First-principles data

With LAK ΔSCF on r2SCAN geometries, we obtain for an O atom (neighbours Zn at 1.91 Å (which has 3 O), Zn at 2.07 Å (4 O), Zn at 2.14 Å (4 O), In at 2.14 Å (5 O); 2.35 Å from the defect) at an O vacancy (charge +2; the missing O was bonded to 1 In and 3 Zn; nearest metals Zn at 1.7 Å, Zn at 1.9 Å, Zn at 2.5 Å, In at 2.7 Å and Zn at 3.3 Å) in amorphous In-Zn oxide (In:Zn = 1:5) (remark: not checked against measurements; a learned potential made the glass; includes a lasting rearrangement of the glass; without the cell's charged background, about 0.2 eV higher per unit of positive charge) an O 1s core-level shift (CLS) from the mean O binding energy in the pristine film of 0.80 eV. Calculations on an O atom (bonded to 2 Si at 1.64 to 1.66 Å with an angle of 142°; 3.2 Å from the defect's centre; at the Si/SiO2 interface at the channel's upper face) at interstitial H (charge -1; 2.8 Å into the amorphous SiO2 from the Si/SiO2 interface at the channel's upper face) in a stack of ZrO2 on SiO2/Si(001) with PBEsol ΔSCF on HSE06 geometries (remark: atoms' shifts narrowly missed their lab check; one small model of the interface; atoms move off their sites) yield an O 1s BE shift vs. the mean BE inside defect-free a-SiO2 on the channel's top surface of -1.05 eV, an initial-state ΔEB of O 1s relative to the mean line in amorphous SiO2 on the channel's upper surface without the defect of -0.01 eV and a ΔEFS(O 1s) relative to the mean line in defect-free amorphous SiO2 on the channel's upper face of -1.04 eV. Calculations on an O atom (of a hydroxyl; neighbours Zn at 1.98 Å (which has 4 O), Zn at 2.12 Å (5 O), In at 2.21 Å (6 O); H at 1.026 Å; 1.03 Å from the defect) at interstitial H (charge +1; as a hydroxyl; nearest metals Zn at 2.5 Å, Zn at 2.5 Å, In at 2.7 Å, In at 2.7 Å and In at 2.8 Å) in a-In-Zn-O (cation ratio In:Zn = 5:1) with r2SCAN ΔSCF (remark: a learned potential made the glass; without the cell's charged background, about 0.2 eV higher per unit of positive charge) yield an O 1s core-level shift (CLS) from the mean O binding energy in the pristine film of 1.17 eV. With r2SCAN ΔSCF on HSE06 geometries, we obtain for an O atom (bonded to 2 Si at 1.62 to 1.65 Å with an angle of 132°; 3.1 Å from the defect's centre; 1.5 Å into the amorphous SiO2 from the interface) at a Si dangling bond (backed by two Si and one Ge, a centre of the Pb family) (charge 0; spin moment 1 μB; 0.9 Å into the Si0.75Ge0.25 from the interface) in a stack of Si0.75Ge0.25(001)/SiO2 heterostructure with the Si0.75Ge0.25 epitaxially strained to Si (remark: atoms' shifts narrowly missed their lab check; one small model of the interface; the alloy is an ordered stand-in; the mean of any spin-split line) an O 1s chemical shift from the average binding energy in the bulk-like region of the amorphous SiO2 in the absence of the defect of -0.88 eV. With HSE06 ΔSCF on r2SCAN geometries, we obtain for an O atom (neighbours Zn at 1.93 Å (which has 4 O), Ga at 2.01 Å (5 O), Ga at 2.09 Å (5 O), In at 2.16 Å (5 O); 2.53 Å from the defect) at an O vacancy holding one H (charge +1; as H on metal; the missing O was bonded to 2 In, 1 Ga and 1 Zn; nearest metals Ga at 2.1 Å, In at 2.2 Å, Zn at 2.3 Å, In at 2.9 Å and Ga at 3.5 Å) in amorphous indium gallium zinc oxide with an atomic ratio of In:Ga:Zn = 2:3:1 (remark: not checked against measurements; a learned potential made the glass; without the cell's charged background, about 0.2 eV higher per unit of positive charge) an O 1s core-level shift (CLS) from the mean O binding energy in the pristine film of 0.30 eV. Calculations on an O atom (bonded to 1 Al at 1.76 Å, 1 Ga at 1.85 Å and 1 Mg at 1.99 Å; bonded to the added Mg; 0.5 Å into the amorphous Al2O3 from the interface) at a Ga dangling bond (backed by two As and one O) with Mg in place of the Ga (charge 0; at the interface) in a stack of Al2O3 film on the Ga-terminated GaAs(001) substrate with r2SCAN ΔSCF on HSE06 geometries (remark: atoms' shifts narrowly missed their lab check; one small model of the interface; includes a wider rearrangement of the stack; atoms move off their sites; the defect has rebonded away from its first site) yield an O 1s core-level shift (CLS) referenced to the same atom in the defect-free cell of -0.05 eV. Calculations on an O atom (bonded to 1 H at 0.97 Å and 2 Hf at 2.03 to 2.18 Å; bonded to the added H; 0.1 Å into the monoclinic HfO2 from the interface) at an O vacancy with added 2 H (charge +4; 0.5 Å into the amorphous SiO2 from the interface) in a stack of monoclinic HfO2(001) on amorphous SiO2 with HSE06 ΔSCF (remark: atoms' shifts narrowly missed their lab check; one small model of the interface; atoms move off their sites; the passivant doesn't stay bonded at the defect) yield an O 1s core-level shift (CLS) referenced to the same atom in the defect-free cell of 3.74 eV. With LAK ΔSCF on r2SCAN geometries, we obtain for an O atom (neighbours Ga at 1.86 Å (which has 4 O), Ga at 1.88 Å (4 O), Zn at 1.90 Å (4 O)) in amorphous indium gallium zinc oxide with an atomic ratio of In:Ga:Zn = 1:3:6 (defect-free, quenched sample 5) (remark: not checked against measurements; a learned potential made the glass) an O 1s core-level shift (CLS) from the mean O binding energy in the pristine film of 0.68 eV. Calculations on an O atom (bonded to 1 H at 1.00 Å, 1 Si at 1.70 Å and 1 Hf at 2.26 Å; bonded to the added H; at the SiO2/HfO2 interface nearest the channel's lower face) at interstitial H (charge +1; 0.2 Å into the amorphous SiO2 from the SiO2/HfO2 interface nearest the channel's lower face) in a stack of HfO2 on SiO2/Si(110) with PBEsol ΔSCF on HSE06 geometries (remark: atoms' shifts narrowly missed their lab check; one small model of the interface) yield an O 1s BE shift vs. the mean BE inside defect-free a-SiO2 on the channel's top surface of 1.21 eV, an initial-state ΔEB of O 1s relative to the mean line in amorphous SiO2 on the channel's upper surface without the defect of 1.16 eV and a ΔEFS(O 1s) relative to the mean line in defect-free amorphous SiO2 on the channel's upper face of 0.05 eV. Calculations on Al on La's site next to a vacancy of O in hexagonal La2O3 in P-3m1 (charge +2, on the O site with 6 La at 2.73 Å and the O site with 4 La at 2.37 to 2.45 Å, atom: O with 1 Al at 1.80 Å and 3 La at 2.45 to 3.00 Å, 1.8 Å from the defect) with PBEsol ΔSCF on r2SCAN geometries (remark: such values missed their lab check) yield an O 1s XPS chemical shift vs. the equivalent site in the defect-free crystal of 0.44 eV and an O 1s core-level binding energy shift relative to the average over O sites in the perfect crystal of 0.56 eV. With HSE06 ΔSCF, we obtain for an O atom (bonded to 1 Ga at 1.97 Å and 2 In at 2.10 to 2.11 Å; 2.4 Å from the defect's centre; 1.4 Å into the amorphous InGaZnO4 from the interface) at an O vacancy (charge +2; 2.2 Å into the amorphous InGaZnO4 from the interface) in a stack of amorphous SiO2 on amorphous InGaZnO4 (remark: atoms' shifts narrowly missed their lab check; one small model of the interface; includes a wider rearrangement of the stack; an unsure alignment; the defect has rebonded away from its first site) an O 1s core-level shift (CLS) referenced to the same atom in the defect-free cell of 0.55 eV. Calculations on a substitutional iridium impurity at the zirconium site in m-zirconium(IV) oxide (charge -3, atom: O with 1 Ir at 2.07 Å and 3 Zr at 2.11 to 2.25 Å, 2.1 Å from the defect) with HSE06 ΔSCF on r2SCAN geometries (remark: such values missed their lab check) yield an O 1s XPS chemical shift vs. the equivalent site in the defect-free crystal of -0.59 eV and an O 1s core-level binding energy shift relative to the average over O sites in the perfect crystal of -0.34 eV. Calculations on an O atom (bonded to 1 H at 0.96 Å and 3 Hf at 2.22 to 2.33 Å; bonded to the added H; 6.0 Å into the amorphous HfO2 from the interface) at interstitial H (charge +1; 5.8 Å into the amorphous HfO2 from the interface) in a stack of single-layer WS2 with an amorphous HfO2 overlayer with HSE06 ΔSCF on HSE06+D3(BJ) geometries (remark: atoms' shifts narrowly missed their lab check; one small model of the interface) yield an O 1s core-level shift (CLS) referenced to the same atom in the defect-free cell of 2.43 eV. With HSE06 ΔSCF on r2SCAN geometries, we obtain for an O atom (neighbours Ga at 1.90 Å (which has 4 O), Ga at 2.02 Å (5 O), In at 2.04 Å (4 O); 3.97 Å from the defect) at an O vacancy (charge +2; the missing O was bonded to 3 Ga; nearest metals Ga at 2.1 Å, Ga at 2.4 Å, Ga at 2.5 Å, In at 3.2 Å and Ga at 3.3 Å) in a-In-Ga-O (cation ratio In:Ga = 1:2) (remark: not checked against measurements; a learned potential made the glass; without the cell's charged background, about 0.2 eV higher per unit of positive charge) an O 1s core-level shift (CLS) from the mean O binding energy in the pristine film of 0.23 eV. With HSE06 ΔSCF, we obtain for an O atom (bonded to 1 Ga at 1.84 Å, 1 Zn at 1.96 Å and 1 In at 2.05 Å; 1.5 Å from the defect's centre; 5.9 Å into the amorphous In3GaZn2O8 from the interface) at an O vacancy (charge 0; 6.8 Å into the amorphous In3GaZn2O8 from the interface) in a stack of Al2O3 on In3GaZn2O8 (both amorphous) (remark: atoms' shifts narrowly missed their lab check; one small model of the interface; includes a wider rearrangement of the stack; atoms move off their sites) an O 1s core-level shift (CLS) referenced to the same atom in the defect-free cell of -0.55 eV. Calculations on an O atom (neighbours Ga at 1.84 Å (which has 4 O), In at 2.11 Å (5 O), In at 2.17 Å (5 O); 2.37 Å from the defect) at an O vacancy holding one H (charge +1; as H on metal; the missing O was bonded to 1 In, 1 Ga and 2 Zn; nearest metals Zn at 1.8 Å, Zn at 1.9 Å, In at 2.2 Å, Ga at 2.3 Å and Zn at 3.4 Å) in amorphous In-Ga-Zn oxide (In:Ga:Zn = 2:1:3) with LAK ΔSCF on r2SCAN geometries (remark: not checked against measurements; a learned potential made the glass; without the cell's charged background, about 0.2 eV higher per unit of positive charge) yield an O 1s core-level shift (CLS) from the mean O binding energy in the pristine film of 0.40 eV. With HSE06 ΔSCF on r2SCAN+rVV10 geometries, we obtain for an O atom (in C2H7NOSb; bonded to H and Sb; accepting an H bond from O) of the adsorbed product of the step O-Sb(NMe2)2* + H2O → O-Sb(NMe2)(OH)* + HNMe2 (earlier: Sb(NMe2)3 binds at O-H and loses NMe2 as HNMe2) on (101) surface of α-cristobalite SiO2 with a single-silanol density of 4.9 nm⁻² (coverage 0.61 per nm²) (remark: not checked against measurements; the product may have lower forms; less sure, as electrons probably drifted into a level that the hole pulls down) an O 1s XPS peak shift in binding energy, referenced to O with 2 bonded H neighbours in H2O vapour of -1.78 eV. Calculations on an O atom (bonded to C, and to Si of the surface; O-C 1.34 Å, O-surface Si 1.65 Å) of intact adsorbed dicobalt hexacarbonyl tert-butylacetylene on adsorbate-free β-Si3N4(0001) (coverage 0.67 per nm²) with r2SCAN ΔSCF on r2SCAN+rVV10 geometries (remark: not checked against measurements; the surface is metastable, as it has a lower form; partly dissociated, with a bond stretched by over 18%; at best metastable, as a reacted form is lower; a bond of the surface opens) yield a core-level O 1s binding-energy shift (relative to O bonded to C in gaseous CCTBA) of -1.16 eV, an initial-state part of the O 1s shift (relative to O bonded to C in gaseous CCTBA) of -0.18 eV and a final-state (screening) part of the O 1s shift (relative to O bonded to C in gaseous CCTBA) of -0.98 eV. With HSE06 ΔSCF on r2SCAN geometries, we obtain for an O atom (neighbours Zn at 1.92 Å (which has 4 O), Zn at 2.04 Å (4 O), Ga at 2.08 Å (4 O), In at 2.12 Å (5 O); 2.49 Å from the defect) at an O vacancy (charge 0; the missing O was bonded to 2 Ga and 2 Zn; nearest metals Ga at 1.5 Å, Ga at 1.6 Å, Zn at 2.5 Å, Zn at 2.8 Å and Zn at 3.3 Å) in amorphous indium gallium zinc oxide with an atomic ratio of In:Ga:Zn = 1:1:4 (remark: not checked against measurements; a learned potential made the glass; includes a lasting rearrangement of the glass) an O 1s core-level shift (CLS) from the mean O binding energy in the pristine film of -0.04 eV. Calculations on an O atom (bonded to H and C, and to Hf of the surface; donating an H bond to F) of intact adsorbed EtOH on amorphous HfO2 surface at a coverage of 6.7 F atoms per nm² (coverage 0.84 per nm²) with PBEsol ΔSCF on r2SCAN+rVV10 geometries (remark: not checked against measurements; one small patch, and a learned potential made the glass; the surface is metastable, as it has a lower form; a bond of the surface opens) yield an O 1s core-level binding-energy shift from O bonded to H and C in ethanol vapor of 0.41 eV. With RPBE ΔSCF on r2SCAN+rVV10 geometries, we obtain for an O atom (in O2Ru; bonded to Ru, and to 3 W of the surface) of reacted RuO4 (split into O2Ru (on W) and 2 × O (on W)) on half-monolayer (2×1) phase of O in triply coordinated sites on W(110) (coverage 0.88 per nm²) (remark: not checked against measurements; other products may be lower) a ΔBE(O 1s) vs. O bonded to Ru in RuO4(g) (adsorbate-free surface work function Φ added) of -3.57 eV. Calculations on an O atom (of a hydroxyl; neighbours Ga at 1.93 Å (which has 6 O), In at 2.08 Å (5 O); H at 1.011 Å; 1.01 Å from the defect) at an O vacancy holding two H (charge +2; as one H on metal and a hydroxyl; the missing O was bonded to 2 In and 2 Ga; nearest metals Ga at 1.8 Å, Ga at 1.9 Å, In at 2.7 Å, In at 3.2 Å and Ga at 3.5 Å) in amorphous In-Ga oxide (In:Ga = 2:1) with HSE06 ΔSCF on r2SCAN geometries (remark: a learned potential made the glass; includes a lasting rearrangement of the glass; without the cell's charged background, about 0.2 eV higher per unit of positive charge) yield an O 1s core-level shift (CLS) from the mean O binding energy in the pristine film of 1.32 eV. With r2SCAN ΔSCF on HSE06 geometries, we obtain for an O atom (bonded to 2 Si at 1.60 to 1.64 Å with an angle of 145°; 3.2 Å from the defect's centre; 0.8 Å into the amorphous SiO2 from the interface) at a Si dangling bond (backed by two Si and one Ge, a model of the Pb1 centre) (charge -1; 0.7 Å into the Si0.5Ge0.5 from the interface) in a stack of Si0.5Ge0.5(001)/SiO2 heterostructure with the Si0.5Ge0.5 epitaxially strained to Si (remark: atoms' shifts narrowly missed their lab check; one small model of the interface; the alloy is an ordered stand-in) an O 1s chemical shift from the average binding energy in the bulk-like region of the amorphous SiO2 in the absence of the defect of -1.34 eV. With HSE06 ΔSCF, we obtain for an O atom (bonded to 3 Al at 1.73 to 1.86 Å; 2.4 Å from the defect's centre; 2.7 Å into the amorphous Al2O3 from the interface) at an O vacancy (charge 0; 4.4 Å into the amorphous Al2O3 from the interface) in a stack of a-Al2O3/β-Ga2O3(-201) (remark: atoms' shifts narrowly missed their lab check; one small model of the interface; the glass has partly ordered) an O 1s core-level shift (CLS) referenced to the same atom in the defect-free cell of -0.29 eV.